First-principles data

Formula	Case	Theory	Remark	Arrhenius activation energy of the reaction from the adsorbed state (250 °C) [eV]	Log10 of the rate constant of the reaction from the adsorbed state in s⁻¹ (250 °C)	Log10 of the reverse rate constant in s⁻¹ (250 °C)
methylated amorphous SiO2 (a model of SiOCH), with 2.8 Si-CH3 and 1.4 OH per nm²	reaction O-H* + Mo(C6H6)2 → O-Mo(C6H6)(C6H6·H)*, 1.45 nm² cell, gas at 10 Pa	transition-state theory on rev-vdW-DF2//r²SCAN+rVV10	this method missed its lab check on sticking probabilities; a lower path may exist; one patch of a glass that a learned potential made; the slab may have a lower form	1.32	-0.6	3.2